{"formula": "defect chalcopyrite HgIn2Se4", "xc": "r2SCAN+rVV10, corrected for spin-orbit coupling", "E_form [eV atom⁻¹]": -0.58}
{"formula": "malayaite (CaSnSiO5)", "experiment": "refractive index 1.784 (malayaite, at 589 nm, single value given for biaxial mineral)", "xc": "PBE", "remark": "of the electrons alone, at long wavelengths", "real part of the refractive index": 1.86, "Δn": 0.0513}